[PBEsol] α-cristobalite SiO2(101) slab bearing 4.9 single silanols (≡Si-OH) per square nanometer of surface, band of the Si-O stretch of OH bonded to Si (mixed with the bend of OH bonded to Si; motion of the slab's own bonds; 8 modes per cell) at the reacting site after the step O-SiMe3* + AlCl3 → O-AlCl2* + SiMe3Cl (earlier: SiMe3(NMe2) binds at O-H and loses NMe2 as HNMe2), cell area 1.6 nm² (remark: the product may have lower forms): mean length of the bonds involved in the stretch = 1.637 Å
[G0W0@ωB97X-D3(BJ)//ωB97X-D3(BJ)] gaseous WHEt5, name: pentaethylhydridotungsten (remark: not checked against measurements): electron binding energy of occupied level 7, numbered downward from the highest with degenerate levels taken together = 11.9 eV, electron binding energy of occupied level 8, numbered downward from the highest with degenerate levels taken together = 12.3 eV, electron binding energy of occupied level 9, numbered downward from the highest with degenerate levels taken together = 12.6 eV, electron binding energy of occupied level 10, numbered downward from the highest with degenerate levels taken together = 12.9 eV, electron binding energy of occupied level 11, numbered downward from the highest with degenerate levels taken together = 13.8 eV, electron binding energy of occupied level 12, numbered downward from the highest with degenerate levels taken together = 14.1 eV
[PBEsol] pristine Ru(0001) slab, band of the Ru-C stretch of CH bonded to two C and Ru (mixed with the skeletal bend at CH bonded to two C and Ru; the lower in wavenumber of 2 such; 2 modes per cell) at the reacting site after the step RuCp2 → Ru(C5H5)* + C5H5*, cell area 1.0 nm² (remark: such values missed their lab check in r2SCAN+rVV10; the product may have lower forms): intensity-weighted mean harmonic frequency = 312 cm^-1
[r2SCAN on r2SCAN+rVV10 geometries] vitreous ZrSiO4, one N2 molecule, lowest-energy solute site in one amorphous cell, centred 2.44 Å from the nearest atom of the solute-free host, minimum solute–host separation r(N–O) = 2.52 Å (remark: not checked against measurements; a learned potential made the glass; bonds of the glass change): ΔE_sol (free gas → dissolved state, negative if exothermic) = 0.51 eV
[HSE06] m-HfO2, (Li(i) + Al(Hf)) complex, charge +1, spin 1/2, about C1 symmetry, nucleus: O with 1 Al at 1.90 Å, 1 Li at 1.92 Å, 1 O at 2.17 Å and 2 Hf at 2.20 to 2.74 Å, with the most spin: Fermi contact hyperfine coupling a_iso of ¹⁷O = -57.0 MHz, ¹⁷O dipolar hyperfine coupling T (A∥ = a_iso + 2T) = -84.1 MHz, electric quadrupole interaction constant eQV_zz/h of O-17 = -8.81 MHz, η_EFG = 0.69, site spin magnetisation (Voronoi-cell integration) = 0.528 electrons, PAW-sphere s spin population of the atom = 0.011 electrons
[HSE06 on r2SCAN geometries] amorphous ternary oxide containing indium and zinc in a mole ratio of 5 to 1, O atom (bonded to 3 In and 1 Zn; 2.98 Å from the defect) at interstitial H (charge -1; as a hydroxyl; nearest metals Zn at 2.4 Å, In at 2.6 Å, In at 2.9 Å, In at 3.0 Å and In at 3.0 Å) (remark: such values missed their lab check; a learned potential made the glass; the structure isn't a minimum in HSE06; it may ionize in a larger cell; metals trap two of the electrons, and in HSE06 such forms are almost never as stable as charge +1; includes a lasting rearrangement of the glass): ¹⁷O quadrupole coupling C_Q (eQV_zz/h) = 2.68 MHz
[DD-PBE0] one H2O inserted into the amorphous Ga2O3 network as either an intact molecule or a pair of hydroxyls, at a site beside a void where it rests at charge 0 as two hydroxyls, with O bonded to Ga at 1.89 Å, Ga at 2.10 Å, and O bonded to Ga at 1.87 Å, Ga at 1.90 Å, Fermi level at the conduction band minimum, against water vapour (remark: a learned potential made the glass; not checked against measurements, and a related check on crystals missed; without dispersion; one site in one model; includes a lasting rearrangement of the glass): formation energy at charge 0 = -0.89 eV
[r2SCAN+rVV10] initially bare Ta(110), after adsorbing 3.3 O per nm², 0.92 nm² cell (remark: from a provisional projection): back-bond strength as mean ICOHP before modification, Ta–Ta bonds that stay intact at surface Ta bonding to 1 added O = -2.38 eV, mean ICOHP of the intact Ta–Ta back bonds after modification, for surface Ta bonded to 1 added O = -2.15 eV
[r2SCAN+rVV10//rev-vdW-DF2] Ni(Me-amd)2 adsorbed on Al-terminated Ni2Al3(10-11), Me-amd: N,N'-dimethylacetamidinate (remark: the same calculation in rev-vdW-DF2 missed its lab check; some starts fell apart, so it may be short-lived): adsorption energy, with more negative values meaning stronger binding = -5.64 eV, formation energy referenced to solid Ni and gas-phase CH4, NH3 and H2 = 6.06 eV
[optB88-vdW//rev-vdW-DF2] the reaction (CH3)3CNH2* → (CH3)3CNH* + H* on Mo(110) precovered with 1.7 C6H6 per nm², 1.75 nm² cell (remark: the same calculation in rev-vdW-DF2 missed its lab check on clean surfaces' barriers; the clean surface's cell may differ in width): coverage-induced shift of the transition-state energy from its clean-surface value, both relative to the gas phase = 0.19 eV
[r2SCAN ΔSCF on r2SCAN+rVV10 geometries] hydroxylated hexagonal La2O3(0001) (10.0 OH/nm²), O atom (in CHO2; bonded to C, and to La of the surface; accepting 3 H bonds from O) of reacted HCOOH (split into CHO2 (on La) and H (on O)), coverage 0.83 × 10¹⁴ cm⁻² (remark: its lab check passed, but had no case like this; one of several forms of this termination; the surface is metastable, as it has a lower form; the substrate's O line converged slowly; other products may be lower; a little less sure, as it converged slowly): O 1s binding energy shift relative to the substrate peak = 3.09 eV, final-state term of ΔEB(O 1s) relative to the substrate peak = 1.59 eV
[r2SCAN] monoclinic P21/c ZrO2 co-doped with Ba (3.12%) and Ta (6.25%) on the cation sublattice, unstressed, disorder represented by a single Zr29Ta2BaO64 quasirandom cell (remark: not checked against measurements): E − E_Pca2_1 = -41.4 meV per formula unit
[B3LYP-D4/C-PCM with no outer waters] [Cr(C6H4O2)2(H2O)2]⁻ in aqueous solution, octahedral, quartet, ligand bound by 4 phenolic O; ligand, in any protonation state: catecholate: shortest bond length from Cr to the ligand's phenolic O = 1.938 Å, longest bond length from Cr to the ligand's phenolic O = 1.962 Å, r_min(Cr–O_water) = 2.112 Å, longest Cr–O(H2O) bond = 2.121 Å
[ωB97M-V/SMD//B3LYP-D4] silicon–chlorine bond cleavage in SiH3-Cl by HF under aqueous conditions, associative attack at 1 molar etchant, with 3 more water molecules included explicitly (remark: this method missed its lab check): Gibbs energy of activation at 25 °C taken as the largest increase from the reactants or any preceding minimum = 27.5 kJ mol⁻¹, log10 of the Eyring rate constant per bond (s⁻¹) at 25 °C and 1 M etchant = 8.0, dilute-limit log k at 25 °C (k = second-order Eyring rate constant per bond in M⁻¹ s⁻¹) = 8.0
[HSE06 on r2SCAN geometries] amorphous ternary oxide containing indium and zinc in a mole ratio of 1 to 5, Zn atom (bonded to 3 O and 1 H; to 4 O without the defect; 1.97 Å from the defect) at an O vacancy holding one H (charge +1; as H on metal; the missing O was bonded to 4 Zn; nearest metals Zn at 1.9 Å, Zn at 2.0 Å, Zn at 2.0 Å, Zn at 2.6 Å and In at 3.0 Å) (remark: such values missed their lab check; a learned potential made the glass): zinc-67 quadrupolar coupling C_Q = 35.8 MHz
[RPBE] Sc diffusion along the Σ5(310)[001] STGB in fcc Rh (remark: the same calculation in r2SCAN missed its lab check; may depend on the cell's width): Q along [001] (formation + migration) = 1.97 eV, Q along [1-30] (formation + migration) = 2.24 eV, minimum activation energy over directions, referenced to bulk diffusion = -1.27 eV, minimum Qgb plus segregation energy, relative to lattice diffusion = -2.04 eV